Computed values

crystal, symmetry, system, functional, remark, result
amorphous WC, -, melt-quenched, DFT (PBEsol), some light atoms bonded to each other; a learned potential made the glass, typical distance from C to the nearest C 2.54 Å; typical distance from C to the nearest W 2.08 Å; typical distance from W to the nearest W 2.76 Å
Rh80C20 in the amorphous state, -, quenched from the melt, DFT (PBEsol), some light atoms bonded to each other; not fully relaxed; a learned potential made the glass, typical distance from C to the nearest C 3.16 Å; typical distance from C to the nearest Rh 1.96 Å; typical distance from Rh to the nearest Rh 2.59 Å
TaC, Fm-3m, "random distribution of carbon vacancies, concentration 24% on the carbon sublattice, 12.0 per 100 sites overall", DFT (PBEsol), -, typical distance from C to the nearest C 3.08 Å; typical distance from C to the nearest Ta 2.15 Å; typical distance from Ta to the nearest Ta 3.05 Å
NiSi, Pnma, "randomly placed interstitial C atoms, 6.2 per 100 lattice sites, begun on the site that a DFT search chose", DFT (PBEsol), "the interstitials may not be on their most stable site; a cell changed shape, which a film might not allow; not fully relaxed", typical distance from C to the nearest C 4.10 Å; typical distance from C to the nearest Ni 1.92 Å; typical distance from C to the nearest Si 1.83 Å; typical distance from Ni to the nearest Ni 2.59 Å; typical distance from Ni to the nearest Si 2.27 Å; typical distance from Si to the nearest Si 2.64 Å
Ru65C35 in the amorphous state, -, quenched from the melt, DFT (PBEsol), some light atoms bonded to each other; not fully relaxed; a learned potential made the glass, typical distance from C to the nearest C 2.87 Å; typical distance from C to the nearest Ru 1.99 Å; typical distance from Ru to the nearest Ru 2.61 Å
AlNi, Pm-3m, "randomly distributed C interstitials, 11.8 defects/100 lattice sites, MLIP-chosen starting site", DFT (PBEsol), "the interstitials may not be on their most stable site; many interstitials left their starting site; many defects may have changed form on relaxing; a cell changed shape, which a film might not allow", typical distance from C to the nearest C 3.31 Å; typical distance from C to the nearest Al 2.01 Å; typical distance from C to the nearest Ni 1.88 Å; typical distance from Al to the nearest Al 2.77 Å; typical distance from Al to the nearest Ni 2.40 Å; typical distance from Ni to the nearest Ni 2.62 Å
Co, P63/mmc, "randomly distributed C interstitials, c = 3.1/100 per lattice site, FM starting guess", DFT (PBEsol), -, typical distance from C to the nearest C 4.19 Å; typical distance from C to the nearest Co 1.83 Å; typical distance from Co to the nearest Co 2.41 Å
HfN, Fm-3m, "randomly distributed C_N substitutional defects, concentration 24% on the nitrogen sublattice, 12.0 per 100 sites overall", DFT (PBEsol), -, typical distance from C to the nearest C 3.20 Å; typical distance from C to the nearest N 3.18 Å; typical distance from C to the nearest Hf 2.23 Å; typical distance from N to the nearest N 3.17 Å; typical distance from N to the nearest Hf 2.25 Å; typical distance from Hf to the nearest Hf 3.17 Å
Ru80C20 in the amorphous state, -, quenched from the melt, DFT (PBEsol), not fully relaxed; a learned potential made the glass, typical distance from C to the nearest C 3.00 Å; typical distance from C to the nearest Ru 2.00 Å; typical distance from Ru to the nearest Ru 2.55 Å
ScAl3, Pm-3m, "randomly distributed C interstitials, c = 12.0/100 per lattice site", DFT (PBEsol), -, typical distance from C to the nearest C 3.02 Å; typical distance from C to the nearest Sc 2.18 Å; typical distance from C to the nearest Al 2.02 Å; typical distance from Sc to the nearest Sc 4.00 Å; typical distance from Sc to the nearest Al 2.85 Å; typical distance from Al to the nearest Al 2.86 Å
Ta2N, P-3m1, "randomly distributed C_N substitutional defects, concentration 18% on the nitrogen sublattice, 6.1 per 100 sites overall", DFT (PBEsol), -, typical distance from C to the nearest C 3.09 Å; typical distance from C to the nearest N 3.08 Å; typical distance from C to the nearest Ta 2.16 Å; typical distance from N to the nearest N 3.08 Å; typical distance from N to the nearest Ta 2.16 Å; typical distance from Ta to the nearest Ta 2.96 Å
Mo80C20 in the amorphous state, -, quenched from the melt, DFT (PBEsol), a learned potential made the glass, typical distance from C to the nearest C 3.12 Å; typical distance from C to the nearest Mo 2.07 Å; typical distance from Mo to the nearest Mo 2.58 Å